{"compound": "amorphous HfO2 with 6.7 OH per nm²", "system": "reaction O-H* + HfCl4 → O-HfCl3* + HCl at a full inhibitor layer of pivalic acid (bound by tBuCOOH + OH* → C5H9O2* + H2O; 3.3 per nm²), 1.19 nm² cell, gas at 10 Pa", "method": "transition-state theory on r2SCAN+rVV10", "remark": "not checked against measurements; from a constrained structure, not a true saddle; one patch of a glass that a learned potential made; the inhibitors move aside, over an unknown barrier; the top is only an upper limit; the top may be a constrained point on the way into the layer; with estimated vibrations", "base-10 logarithm of the Arrhenius A factor for reaction from the adsorbed precursor state in s⁻¹ at 250 °C": 11.4}
{"compound": "bare tungsten(110)", "system": "reaction [C6H13S]* + HfCl4 → Cl* + [C6H13S]HfCl3 at a full inhibitor layer of hexanethiol (bound by HexSH → C6H13S* + ½ H2; 6.1 per nm²), less one molecule per cell,, surface cell area 1.48 nm², p = 10 Pa", "method": "transition-state theory on r2SCAN+rVV10", "remark": "not checked against measurements; from a constrained structure, not a true saddle; the reference layer relaxed to a lower form; the top may be a constrained point on the way into the layer; with estimated vibrations", "base-10 logarithm of the Arrhenius A factor for reaction from the adsorbed precursor state in s⁻¹ at 250 °C": 11.6}